HSE06 predicts that a neutral Se-on-S antisite in BaLaCuS2Se in Cmcm (36-atom cell) has a computed largest energy gap near the Fermi level of 2.136 eV and a computed E_LUMO − E_HOMO of 2.136 eV.
PBEsol gives a (001)-oriented film of Co3PtNi2 (about 10 Å thick, with Ru for the outermost Co) (remark: doubtful) a mean density of states in a window of roughly ±0.2 eV centred on EF of 1.440 states/eV per atom.
HSE06 gives a neutral Sn vacancy in Sc6AlSn in P4/mmm (32-atom cell) a mean density of states in a window of roughly ±0.4 eV centred on EF of 1.206 states/eV per atom.
HISS gives a (100) film of K2NaScF6 (about 12 Å thick, with Br for the outermost F) an electron affinity (EA) of 2.8 eV.
r²SCAN gives tetragonal ordered Na0.5Li0.5BaH3 in #123 an a of 4.134 Å and a c-axis lattice parameter of 8.203 Å.
r²SCAN gives a (110) slab of tetragonal Sc2FeIn in #123 (4.5 Å film) a specific surface energy of 1.3 J m⁻².
BEEF-vdW gives a neutral Au vacancy in Au2Cu3 in R-3m (35-atom cell, Cu-rich) (remark: doubtful: it includes the strain energy of another functional's geometry) an E_form of 0.9 eV.
r2SCAN+rVV10 gives monoclinic Cd3SnAt8 in #6 a bulk modulus of 18 GPa.
BEEF-vdW predicts that a (110) slab of orthorhombic NiGe in #62 (7.2 Å film) has a vacuum work function of 4.7 eV.
r2SCAN+D3(BJ) predicts that a two-dimensional (2D) nanosheet of monoclinic ordered In0.5Ga0.5S0.25Se0.75 in #6 (2 layers) has a harmonic mean of the directional hole effective masses of 3.086 m_0.
SOGGA predicts that triclinic MgAgPdAl2 in #2 has an average volume per atom of 16 Å³/atom.
r²SCAN predicts that a neutral As vacancy (next to 4 In) in In7AlP4As4 in Cmm2 (32-atom cell) has an average outward displacement of the defect's nearest neighbors of -0.205 Å and a maximum host-atom displacement Δr_max of 0.669 Å.
vdW-DF-cx predicts that a (110) slab of tetragonal VW2Cr3 in #123 (8.4 Å film) has a vacuum work function of 4.6 eV.
r²SCAN predicts that a (10-10) slab of rhombohedral Mg4IrRh3 in #166 (6.3 Å film) has a vacuum work function of 4.1 eV.
PBEsol gives a neutral Cu-on-Pd antisite defect (Cu_Pd) (site 2 of 7) in orthorhombic Pd14CuBi in #38 (32-atom cell, from the pure elements) an E_form of -0.3 eV.
r²SCAN gives a (10-11) slab of rhombohedral Fe3Ge2 in #166 (8.3 Å film) (remark: doubtful) a vacuum work function of 4.6 eV.